When MgOTa (R-3m, no. 166) is calculated with r2SCAN, the crystal density is 9.62 g/cm^3, the E_compound − E_competing phases is 290 meV atom⁻¹, the cohesive energy of the solid is 5.86 eV/atom and the DOS(E_F) is 0.40 per eV per atom.
We ran r2SCAN+U on Fe2AlO4 spinel (Fd-3m) and found that its crystal density is 4.72 g/cm^3 and its E_compound − E_competing phases is 63 meV atom⁻¹.
When B2Co13Th3 (P6/mmm, no. 191) is calculated with r2SCAN, the crystal density is 10.40 g/cm^3, the cohesive energy of the solid is 5.24 eV/atom and the DOS(E_F) is 1.091 per eV per atom.
When MgO4Ti3 (Pm-3m, no. 221) is calculated with r2SCAN+U, the crystal density is 4.65 g/cm^3 and the E_compound − E_competing phases is 147 meV atom⁻¹.
We ran r2SCAN on HfMn2Ti4 (R-3m, no. 166) and found that its crystal density is 7.19 g/cm^3, its E_compound − E_competing phases is 64 meV atom⁻¹, its cohesive energy of the solid is 4.53 eV/atom and its DOS(E_F) is 0.75 per eV per atom.
When MgNi5As4 (Amm2) is calculated with r2SCAN+rVV10, the crystal density is 7.35 g/cm^3, the E_compound − E_competing phases is 89 meV atom⁻¹, the cohesive energy of the solid is 4.16 eV/atom and the DOS(E_F) is 0.56 per eV per atom.
When Cu2Hf2O5 (P21/c, no. 14) is calculated with r2SCAN, the crystal density is 7.84 g/cm^3, the E_compound − E_competing phases is 64 meV atom⁻¹ and the cohesive energy of the solid is 6.50 eV/atom.
In the lab, NaOH(H2O) (Pbca) shows a density of 1710 kg/m³, or 1.71 g/cm³. When NaOH·H2O (C2/m, no. 12) is calculated with r2SCAN+rVV10, the crystal density is 1.78 g/cm^3, the E_compound − E_competing phases is 15 meV atom⁻¹ and the cohesive energy of the solid is 3.59 eV/atom.
We ran r2SCAN on Mn3C2N (P-6m2) and found that its crystal density is 6.79 g/cm^3, its E_compound − E_competing phases is 385 meV atom⁻¹, its cohesive energy of the solid is 4.84 eV/atom and its DOS(E_F) is 0.20 per eV per atom.
When F4Ga2Te (Pc, no. 7) is calculated with r2SCAN+rVV10, the crystal density is 4.97 g/cm^3, the E_compound − E_competing phases is 44 meV atom⁻¹ and the cohesive energy of the solid is 4.02 eV/atom.
When Bi3GaSe6 (C2, no. 5) is calculated with r2SCAN+rVV10, the crystal density is 6.79 g/cm^3 and the cohesive energy of the solid is 3.14 eV/atom.
When HfSbSiSe6 (C2/m) is calculated with r2SCAN+rVV10, the crystal density is 5.47 g/cm^3, the E_compound − E_competing phases is 53 meV atom⁻¹ and the cohesive energy of the solid is 4.10 eV/atom.
Measurements on Zr (α, A3, P63/mmc) find a cohesive energy of 145.5 kcal/mol, or 6.309 eV per atom (heat of sublimation at 298 K). Measurements on Zr (α, P63/mmc) find a density of 6.5 g/cm³. We ran r2SCAN on α-Zr (without spin polarization) and found that its crystal density is 6.45 g/cm^3, its cohesive energy of the solid is 5.68 eV/atom and its DOS(E_F) is 0.764 per eV per atom.
When H3PtSr (Pm-3m, no. 221) is calculated with r2SCAN, the crystal density is 8.46 g/cm^3, the E_compound − E_competing phases is 55 meV atom⁻¹, the cohesive energy of the solid is 3.52 eV/atom and the DOS(E_F) is 0.13 per eV per atom.
Experiment gives C2Sr (I4/mmm) a density of 3.26 g/cm³ (X-ray density). When C2Sr (R-3m, no. 166) is calculated with r2SCAN, the crystal density is 3.81 g/cm^3, the E_compound − E_competing phases is 500 meV atom⁻¹ and the cohesive energy of the solid is 5.32 eV/atom.
Measurements on F2Mn (P42/mnm) find a density of 3980 kg/m³ (tetragonal, 298 K) and a cohesive energy of 294 kcal/mol (total bonding energy per mole of formula units). We ran r2SCAN on rutile F2Mn and found that its crystal density is 3.95 g/cm^3, its E_compound − E_competing phases is -158 meV atom⁻¹ and its cohesive energy of the solid is 4.55 eV/atom.